At the PBE+D3(BJ) level, the (110) chalcopyrite magnesium silicon nitride surface (9.8 Å film) (remark: doubtful: it includes the strain energy of another functional's geometry) shows a surface energy σ of 2.5 J/m^2.
At the GGA-PBEsol level, the $\mathrm{O_{i}}^{0}$ defect in TiAl$_{2}$ in Cmmm, #65 (36-atom cell) shows an average DOS within approximately ±0.4 eV of the Fermi level of 0.489 states/eV per atom.
At the MACE-MPA-0 (machine-learned potential) level, the $\mathrm{As_{Si}}$ defect (next to 4 Ir and 6 Si) in CoIr$_{2}$Si$_{6}$ in P-3m1, #164 (1 in 24) shows a substitution energy of 0.9 eV.
According to DFT-LDA, Ge3SSeTe in Cm has a calculated width of the largest electronic gap close to E$_{F}$ of 0.330 eV and a calculated ε(lowest unoccupied) − ε(highest occupied) of 0.330 eV.
At the RPBE+D3 level, the (110) half-Heusler lithium zinc nitride surface (8.7 Å film) shows an electron affinity χ of 3.2 eV.
According to PET-OMat-S (machine-learned potential), the $\mathrm{Ag_{Au}}$ defect (2-fold site) in Au$_{2}$P$_{3}$ in C2/m, #12 (1 in 12) has a substitution energy of 0.3 eV.
At the r²SCAN level, the (10-10) SnGe surface in P6$_{3}$mc, #186 (3.7 Å film, hydrogen-capped) shows a γ (relative to bulk and molecular H$_{2}$) of 0.345 J/m^2.
At the r²SCAN level, CdZnSe$_{2}$ in Pmc2$_{1}$, #26 shows an atomic volume of 26 Å³/atom.
According to GGA-PBEsol, the neutral aluminum vacancy (V_Al) (site 1 of 2) in InGaAl2N4 in Pm, no. 6 (periodic cell with 32 atoms) has a total spin moment per cell of 3.001 μB and a maximum spin magnetic moment on a single atom of 0.448 μB.
According to GGA-PBE, CdHg$_{3}$STe$_{3}$ in Pmm2, #25 has an atomic volume of 34 Å³/atom.
At the r²SCAN level, the (10-10) CoNi$_{2}$Si$_{6}$ surface in P-3m1, #164 (13.1 Å film) shows an average DOS within approximately ±0.2 eV of the Fermi level of 0.263 states/eV per atom.
At the GGA-PBE level, the (110) B2 cobalt aluminide surface (6.0 Å film) shows an average DOS within approximately ±0.2 eV of the Fermi level of 0.846 states/eV per atom.
At the GGA-PBE level, a neutral Zr vacancy (site 1 of 3) in Hf2Zr3VN6 in C2 (36-atom cell) shows an average DOS within approximately ±0.4 eV of the Fermi level of 0.295 states/eV per atom, a spin polarization P close to the Fermi level of 1.84 %, a total spin moment per cell of 3.385 μB and a maximum spin magnetic moment on a single atom of 1.717 μB.
At the PBE+D3(BJ) level, a two-dimensional structure of TiSnS$_{2}$Se$_{2}$ in Pm, #6 (1 layer) (remark: doubtful) shows a work function of 5.8 eV.
According to PBE+D3(BJ), a neutral Se interstitial in Sb4SSeTe4 in P1 (30-atom cell) has a largest atomic shift in the host crystal of 1.359 Å.
At the GGA-PBEsol level, the (11-20) hexagonal titanium diboride surface (7.5 Å film) shows a work function of 4.7 eV. As measured, TiB2 (P6/mmm) has a work function of 4.08 eV (extrapolated to 0 K from linear high-temperature dependence).